First-principles data

According to r2SCAN with HSE06 band edges, interstitial P in wurtzite ZnO in P63mc (remark: a lower state may be missing; the host's gap may be too narrow) has a transition level above valence band (+1/0) of 2.29 eV and a transition level below conduction band (+1/0) of 0.26 eV.

According to r2SCAN+rVV10 with spin–orbit coupling, free-standing 2H-WS₂ monolayer with an adsorbed Li atom (remark: a shallow level, mostly set by the cell's size; depends on the cell's size; such values missed their lab check) has a transition level above valence band (+1/0) of 1.30 eV, a transition level below conduction band (+1/0) of 0.41 eV and a transition level relative to the vacuum level (+1/0) of -4.42 eV.

At the r2SCAN+rVV10 level, antipolar o-Hf₀.₅Zr₀.₅O₂ (Pbca) with Si substituted at 6.25% of the cation sites (in-plane lattice fixed to the polar phase's (111) plane at +1% biaxial strain, most stable orientation of this phase, one Hf₁₅Zr₁₅Si₂O₆₄ special quasirandom structure) shows a volume per cation site of 33.49 Å³ and a mean in-plane stress (positive if tensile) of 5.2 GPa.

According to DFT-r2SCAN, the tetragonal (P42/nmc) phase of Hf₀.₅Zr₀.₅O₂ doped with Ca on 3.12% of cation sites, with 1.56% of the O sites vacant for charge compensation (in-plane lattice fixed to the polar phase's (111) plane at -1% biaxial strain, most stable orientation of this phase, one Zr₁₆Hf₁₅CaO₆₃ special quasirandom structure) (remark: not checked against measurements; the tetragonal cell is distorted, and is tetragonal only on average) has a shortest edge of the pseudocubic cell of 5.102 Å, a middle edge of the pseudocubic cell of 5.111 Å and a longest edge of the pseudocubic cell of 5.181 Å.

At the HSE06-D3(BJ)//r2SCAN+rVV10 level, the reaction Al (adatom) + Si (top layer) → Al (top layer) + Si (adatom) (an adatom's exchange into the top layer) on Si₀.₇₅Ge₀.₂₅ (001) 2x1, clean, fully strained to Si, in-plane strain −1.0% (cell cross-section 2.36 nm² parallel to the surface) (remark: not checked against measurements; one random arrangement of the alloy) shows a reaction energy of 0.24 eV.

According to DFT-r2SCAN, Cr_Si in 4H-carborundum (at a cubic (k) Si lattice site, total spin moment 2 μB in the 0 charge state and 3 μB in the -1 charge state) (remark: such energies were too low in their lab check) has a vertical emission energy if radiative (electron capture at charge 0) of 0.08 eV, a vertical photoionization energy (electron release from charge -1) of 0.75 eV, a vertical emission energy if radiative (hole capture at charge -1) of 1.86 eV and a vertical photoionization energy (hole release from charge 0) of 2.53 eV.

At the r2SCAN-D4//ωB97X-D3(BJ) level, the gas-phase dissociative ionization e⁻ + YCl2(OMe) → YCl(OMe)⁺ + Cl + 2 e⁻ (remark: not checked against measurements) shows a thermochemical threshold energy at 0 K of 11.22 eV.

According to DFT-HSE06, an ordinary bond between two Si atoms close to where nitrided SiO₂ meets the (001) face of silicon (1.2 Å into the Si from interface 1, total charge 0, reaction: Si-Si + HCl → Si-Cl + H-Si) (remark: one path at one site in one model; a route with other bond changes is lower; more than one step, with one saddle converged; not checked against measurements) has a forward barrier of 1.81 eV and a reverse barrier of 1.73 eV.

According to HSE06 on r2SCAN+rVV10 geometries, wurtzite Ga0.75Sc0.25N with B on 2.08% of the cation sites (stress-free, one quasi-random Ga35Sc12BN48 cell, uniform polarization reversal through the layered hexagonal structure) has a calculated band gap (at the transition state) of 2.85 eV.

According to r2SCAN+rVV10, SF₄/hydroxylated m-ZrO₂(-111), bridging OH density 4.5 nm⁻² (0.75 intact molecules per nm²) (remark: at best metastable, as a reacted form is lower in r2SCAN+rVV10) has a deformation energy of the surface of 0.22 eV, a deformation energy of the adsorbate of 0.37 eV, an interaction energy of the deformed adsorbate and surface of -1.56 eV, a nonlocal dispersion term of the adsorption energy of -0.29 eV, a zero-point energy change on adsorption of 0.01 eV and a highest harmonic wavenumber of the adsorbate of 828 cm-1.

At the ωB97M(2)//PBE0-D3(BJ) level, the gas-phase reaction AlH(CH3)Cl → Al(CH3)Cl + H (remark: not checked against measurements) shows a reaction enthalpy at 298 K of 353.8 kJ/mol.

At the B3LYP-D4/C-PCM level, the second transition state in the aqueous oxidation of the Si-Si bond of Si(SiH3)(OH)2-SiH3 (a cluster model of silicon) by H2O2 with H3O⁺ (3 further explicit waters, etchant at 1 mol/L, its parts already together, multistep oxidation; at this point: Si-O forms, Si-Si breaks, O-O breaks and 3 H transfers) shows a Si-Si distance (bond to the leaving group) of 2.453 Å and a magnitude of the imaginary frequency of 320 cm-1.

At the r2SCAN+rVV10 level, H₂ adsorbed on F-terminated Si(100)-(2×1) with one F per dimer atom (0.85 intact molecules per nm²) shows a shortest nonbonded distance from adsorbate H to surface F of 2.63 Å and a largest change in H-H bond length on adsorption of 0.003 Å.

At the DD-RSH-CAM level, Cr_Ga in ordered Ga₀.₁₂₅Al₀.₈₇₅N in Cm (ordered alloy) (remark: less sure for a partly filled d or f shell; this method missed its lab check) shows a transition level above valence band (+1/0) of 2.45 eV, a transition level below conduction band (+1/0) of 3.54 eV, a transition level above valence band (0/-1) of 3.93 eV and a transition level below conduction band (0/-1) of 2.05 eV.

At the DFT-PBEsol level, Cr_Cu in C16 copper dialuminide (remark: not checked against measurements) shows a relaxation volume of 2.1 Å³, a local moment on the solute of 1.5 μB, a change in the total moment from the defect of 1.8 μB, a slope of the formation energy with tensile biaxial strain in the (001) plane of -45 meV/% and a slope of the formation energy with tensile strain under uniaxial stress along [100] of -15 meV/%.

At the DFT-r2SCAN level, an In atom (with a share of the trapped electrons; neighbours O at 2.16, 2.23, 2.34 and 2.62 Å; nearest metal Zn at 2.73 Å; 3.13 Å from the defect) at interstitial H (charge -1; as a hydroxyl; nearest metals Zn at 2.4 Å, Ga at 2.6 Å, Ga at 2.7 Å, Zn at 3.0 Å and Ga at 3.0 Å) in In-Ga-Zn oxide (amorphous, 1:1:2 metal atomic ratio) (remark: a learned potential made the glass; metals trap two of the electrons, and in HSE06 such forms are almost never as stable as charge +1) shows a gain of s electrons in the atom's sphere (relative to the same atom without the defect) of 0.23.